Calculations on Hg$_{2}$Mg$_{2}$S$_{3}$Se in Pmm2 with DFT-HSE06 yield a calculated E$_{g}$^dir of 1.758 eV.
With MACE-MPA-0 (machine-learned potential), we obtain for VCo5 in Cmmm a cell volume per atom of 11.0 A^3/atom.
With LDA+U, we obtain for Cd$_{6}$O$_{8}$Ti in Fm-3m a VRH Poisson's ratio of 0.352, a v$_{L}$ (polycrystal) of 5.367 km s⁻¹, an aggregate shear-wave velocity V$_{S}$ of 2.565 km s⁻¹ and a Debye temperature from elastic wave velocities of 366.4 K.
With r2SCAN+D4, we obtain for magnesium monosulfide in R3m a calculated E$_{g}$ of 4.20 eV.
Calculations on B$_{2}$BaS$_{5}$Sr in P1 with DFT-PBEsol yield a v$_{L}$ (polycrystal) of 3.295 km s⁻¹, an aggregate shear-wave velocity V$_{S}$ of 1.712 km s⁻¹ and a Debye temperature from elastic wave velocities of 192.8 K.
Calculations on Pb5Se4Te in R-3m with DFT-r2SCAN (remark: doubtful) yield an electron effective mass of 0.16 m₀.
Calculations on As$_{2}$LaMg$_{2}$ in P-3m1 with DFT-r2SCAN yield a compression modulus of 67 GPa.
Calculations on AsIn$_{5}$N$_{4}$ in I-4m2 with DFT-r2SCAN yield a lowest zone-centre optic mode frequency (negative when imaginary) of 45.98 cm⁻¹.
With DFT-r2SCAN, we obtain for Na2MgSnSe4 in I-4 (at 2 GPa) a volumetric strain of -9.648 %.
Calculations on YAu5 in P6/mmm with TM yield a mean density of states in a window of roughly ±0.2 eV centred on E$_{F}$ of 0.432 states/eV per atom.
With OFR2, we obtain for Co$_{5}$Ru in Cmmm a calculated E$_{g}$ of 0.00 eV.
Calculations on L10 IrNb (-0.8% equibiaxial strain in (110)) with PET-OMAD-S (machine-learned potential) yield an elastic strain energy of 1.559 meV per atom and an avg. in-plane stress (+ = tension) of -2.276 GPa.
Calculations on As$_{2}$Ga$_{5}$P$_{2}$Sb in R3m (at a pressure of 3 GPa) with DFT-r2SCAN yield a cell volume per atom of 22.0 A^3/atom.
With PET-MAD-S 1.6 (machine-learned potential), we obtain for Ag$_{2}$Cu$_{3}$Ta in P4mm (at a pressure of 4 GPa) a lowest zone-centre optic mode frequency (negative when imaginary) of 79.46 cm⁻¹.
Calculations on ordered Mg$_{0.5}$Hg$_{0.5}$S in Pmc2$_{1}$ with DFT-PBEsol (remark: doubtful) yield an average high-frequency dielectric constant of 6.204, a mean κ$_{lat}$ (T = 300 K) of 2.138 W/m·K, an average κ$_{L}$ at 300 K (isotopically pure) of 2.162 W/m·K and a long-wavelength refractive index n$_{∞}$ averaged over polarisation directions of 2.491.
With MS-B86bl, we obtain for YNbO4 in P2/c (remark: doubtful: it includes the strain energy of another functional's geometry) a formation energy per atom of -3.10 eV atom⁻¹.